Calculated properties

SrNiBr6 in No. 166 by vdW-DF2 => electronic density of states near the Fermi level (within about 0.2 eV) 0.441 states/eV per atom
CePdBi in No. 194, on the lattice of CePdSb by DFT (PBEsol) => electronic density of states near the Fermi level (within about 0.2 eV) 2.653 states/eV per atom, degree of spin polarisation around E_F 91.88 %, largest local magnetic moment (spin contribution) 0.866 μB
GeS2 in P63/mmc by DFT-LDA => electronic density of states near the Fermi level (within about 0.2 eV) 0.470 states/eV per atom
Ti4Zn3Hg in No. 139 by BEEF-vdW => electronic density of states near the Fermi level (within about 0.2 eV) 0.872 states/eV per atom, degree of spin polarisation around E_F -18.97 %, largest local magnetic moment (spin contribution) 0.572 μB